formula, system, theory, result
gas-phase reaction WF6 + cyclo[CH2SiH2CH2SiH2] → W(CH2SiH2CH2SiH2F)F5, second reactant: a molecular model of a carbosilane ring of two Si; surface modeled: a low-k organosilicate, ωB97M-V//ωB97X-D3(BJ), Eckart-barrier tunneling enhancement factor at the highest saddle point at 100 °C 1; Eckart-barrier tunneling enhancement factor at the highest saddle point at 200 °C 1; Eckart-barrier tunneling enhancement factor at the highest saddle point at 300 °C 1; Eckart-barrier tunneling enhancement factor at the highest saddle point at 400 °C 1
gas-phase reaction Si(CH3)3(NHSi(CH3)3) + cyclo[OSiH2OSiH2OSiH2OSiH2] → Si(CH3)3(NHSiH2OSiH2OSiH2OSiH2OSi(CH3)3), second reactant: a molecular model of a siloxane ring of four Si; surface modeled: silica, ωB97M-V//ωB97X-D3(BJ), Eckart-barrier tunneling enhancement factor at the highest saddle point at 100 °C 1; Eckart-barrier tunneling enhancement factor at the highest saddle point at 200 °C 1; Eckart-barrier tunneling enhancement factor at the highest saddle point at 300 °C 1; Eckart-barrier tunneling enhancement factor at the highest saddle point at 400 °C 1
gas-phase protolysis NiCp2 + N2H4 → Ni(NH2NH)Cp + CpH, -, ωB97M-V//ωB97X-D3(BJ), Eckart tunneling correction factor at 100 °C for the highest transition state on the triplet path 1.1; Eckart tunneling correction factor at 200 °C for the highest transition state on the triplet path 1.1; Eckart tunneling correction factor at 300 °C for the highest transition state on the triplet path 1; Eckart tunneling correction factor at 400 °C for the highest transition state on the triplet path 1
the gas-phase insertion VOCl3 + SiH2 → VO(SiH2Cl)Cl2, -, ωB97M-V//ωB97X-D3(BJ), Eckart-barrier tunneling enhancement factor at the highest saddle point at 100 °C 1; Eckart-barrier tunneling enhancement factor at the highest saddle point at 200 °C 1; Eckart-barrier tunneling enhancement factor at the highest saddle point at 300 °C 1; Eckart-barrier tunneling enhancement factor at the highest saddle point at 400 °C 1
gas-phase reaction CoCp(CO) + Si(OH)(NH2)3 → CoH(OSi(NH2)3)Cp(CO), second reactant: a molecular model of a silanol on nitride; surface modeled: silicon nitride, ωB97M-V//ωB97X-D3(BJ), "κ_Eckart (singlet path, highest TS, 100 °C) 2.7; κ_Eckart (singlet path, highest TS, 200 °C) 1.8; κ_Eckart (singlet path, highest TS, 300 °C) 1.5; κ_Eckart (singlet path, highest TS, 400 °C) 1.3"
the gas-phase protolysis Ir(acac)(CO)2 + CH3OH → Ir(CH3O)(CO)2 + Hacac, "Hacac: acetylacetone (enol), acac: acetylacetonate", ωB97M-V//ωB97X-D3(BJ), Eckart-barrier tunneling enhancement factor at the highest saddle point at 100 °C 1; Eckart-barrier tunneling enhancement factor at the highest saddle point at 200 °C 1; Eckart-barrier tunneling enhancement factor at the highest saddle point at 300 °C 1; Eckart-barrier tunneling enhancement factor at the highest saddle point at 400 °C 1
formation of Ta(N(CH3)2)F4 and SiH3F from TaF5 and SiH3N(CH3)2 by gas-phase ligand exchange, -, ωB97M-V//ωB97X-D3(BJ), Eckart-barrier tunneling enhancement factor at the highest saddle point at 100 °C 1; Eckart-barrier tunneling enhancement factor at the highest saddle point at 200 °C 1; Eckart-barrier tunneling enhancement factor at the highest saddle point at 300 °C 1; Eckart-barrier tunneling enhancement factor at the highest saddle point at 400 °C 1
gas-phase reaction MoO2Cl2 + C6H5OH → MoO2(OC6H5)Cl + HCl, "second reactant: a molecular model of a phenolic hydroxyl; surface modeled: an oxidised carbon mask, or a resist", ωB97M-V//ωB97X-D3(BJ), Eckart-barrier tunneling enhancement factor at the highest saddle point at 100 °C 1.4; Eckart-barrier tunneling enhancement factor at the highest saddle point at 200 °C 1.3; Eckart-barrier tunneling enhancement factor at the highest saddle point at 300 °C 1.2; Eckart-barrier tunneling enhancement factor at the highest saddle point at 400 °C 1.1